DFT results

hydroxyl-terminated bixbyite Y₂O₃(111) with 3.1 bridging OH groups per square nanometer, band of the bend of OH bonded to three Y (the lower in wavenumber of 2 such; 2 modes per cell) at the reacting site before the step O-H* + MoO2Cl2 → O-MoO2Cl* + HCl, lateral cell size 1.9 nm²
functional: PBEsol
remark: not checked against measurements; rough, from few k-points
in-plane infrared intensity I_x + I_y per cell: 280 km/mol

amorphous oxide with a metal composition of In:Ga:Zn = 2:3:1, O atom (neighbours Ga at 1.89 Å (which has 5 O), Zn at 2.12 Å (5 O), In at 2.24 Å (6 O), In at 2.33 Å (6 O)), pristine, quenched model 3
functional: LAK ΔSCF on r2SCAN geometries
remark: not checked against measurements; a learned potential made the glass
E_B(O 1s) − ⟨E_B(O 1s, defect-free film)⟩: -0.76 eV

gas-phase protolysis Rh(hfac)(CO)2 + (CH3)3CNH2 → Rh((CH3)3CNH)(CO)2 + Hhfac, Hhfac: hexafluoroacetylacetone (enol), hfac: hexafluoroacetylacetonate
functional: PBE0-D3(BJ)//ωB97X-D3(BJ)
remark: the same calculation in ωB97M-V missed its lab check on transition metals' reaction enthalpies
molar reaction enthalpy Δ_rH at T = 298 K: 143.1 kJ mol⁻¹

alpha-aluminum(III) oxide [R3̄c], La_Al–Zr_Al, charge 0, spin 1/2, about C3 symmetry, nucleus: Al with 6 O at 1.83 to 2.00 Å, 2.89 Å from the atom with the most spin, mean of 3 alike
functional: PBEsol on HSE06 geometries
remark: the isotropic part lacks core polarization
a_iso(²⁷Al): 5.74 MHz
²⁷Al anisotropic hyperfine constant b (A∥ = a + 2b): 0.46 MHz